Simulation summary

compound  case  theory  remark  result
Si–O bond cleavage in Si(OH)$_{2}$F-OSi(OH)$_{3}$ (a cluster model of SiO$_{2}$) by HF in aqueous solution  +1 explicit H2O, [etchant] = 1 M, associative route  LC-ωPBE-D3(BJ)/SMD//B3LYP-D4  this method missed its lab check; in ωB97M-V/SMD it lies below a neighboring minimum, so is no barrier from that side  ΔG of TS2 vs. separated reactants (H transfer, 25 °C) 28.3 kJ mol⁻¹
aqueous-phase oxidation of In(OH)$_{2}$(H$_{2}$O)-PH$_{2}$ (a model cluster for InP) with Br$_{2}$ at the In-P bond  explicit solvation by 3 extra waters, 1 molar etchant, oxidation in more than one elementary step  PBE0-D3(BJ)/SMD//B3LYP-D4  this method missed its lab check; no saddle was found, so a constrained structure stands in for it; in ωB97M-V/SMD it lies below a neighboring minimum, so is no barrier from that side; includes the metal's uptake of water; the metal may hold too few waters  ΔG‡(TS2) with respect to the separated reactants for P–Br bond formation at 25 °C -158.9 kJ mol⁻¹
the aqueous cleavage of the Ge-H bond of GeH2(GeH3)-H (a cluster model of germanium) by NH2O⁻  3 further explicit waters, etchant at 1 mol/L, associative path  LC-ωPBE-D3(BJ)/SMD//B3LYP-D4  this method missed its lab check; no saddle was found, so a constrained structure stands in for it  free energy of the second transition state (Ge–H bond breaking) relative to the isolated reactants at 25 °C 124.2 kJ mol⁻¹
aqueous cleavage of the Ge-Ge bond of Ge(OGeH3)3-GeH3 (a cluster model of germanium under its native oxide) by F⁻  extra explicit waters: 3, etchant: 1 M, mechanism: associative  LC-ωPBE-D3(BJ)/SMD//B3LYP-D4  this method missed its lab check; no saddle was found, so a constrained structure stands in for it  free energy of the second transition state (Ge–Ge bond breaking) with respect to the isolated reactants at 25 °C 155.0 kJ mol⁻¹
Si nitride Si-N bond cleavage by HF$_{2}$⁻ (Si(NH$_{2}$)$_{2}$F-NHSiH$_{3}$ cluster, aqueous phase)  extra explicit waters: 6, etchant: 1 M, mechanism: associative  ωB97M-V/SMD//B3LYP-D4  this method missed its lab check  ΔG‡(TS2) with respect to the separated reactants for Si–O bond formation at 25 °C 17.1 kJ mol⁻¹; ΔG(IM2) relative to isolated reactants (adduct, T = 25 °C) 12.3 kJ mol⁻¹; Gibbs free energy change at 25 °C from the separated reactants to the third transition state (2 H transfers) 18.1 kJ mol⁻¹
NH$_{3}$-promoted cleavage of the Si-O bond of Si(OH)$_{3}$-OPO(OH)$_{2}$ by water in aqueous solution (cluster model of phosphosilicate glass)  extra explicit waters: 3, etchant: 1 M, mechanism: associative  PBE0-D3(BJ)/SMD//B3LYP-D4  this method missed its lab check; in ωB97M-V/SMD it lies below a neighboring minimum, so is no barrier from that side  free energy of the second transition state (Si–O bond breaking) relative to the isolated reactants at 25 °C -19.6 kJ mol⁻¹
the aqueous cleavage of the Si-H bond of SiH(GeH3)2-H (a cluster model of SiGe) by water (helped by NH3)  3 further explicit waters, etchant at 1 mol/L, associative path  PBE0-D3(BJ)/SMD//B3LYP-D4  this method missed its lab check; no saddle was found, so a constrained structure stands in for it  free energy of the second transition state (Si–H bond breaking) relative to the isolated reactants at 25 °C 97.1 kJ mol⁻¹
the aqueous cleavage of the Si-N bond of SiF3-NHSi(NH2)3 (a cluster model of silicon nitride) by acid hydrolysis with H3O⁺  3 further explicit waters, etchant at 1 mol/L, associative path  ωB97M-V/SMD//B3LYP-D4  this method missed its lab check; in ωB97M-V/SMD it lies below a neighboring minimum, so is no barrier from that side  ΔG of TS2 vs. separated reactants (H transfer, 25 °C) -23.9 kJ mol⁻¹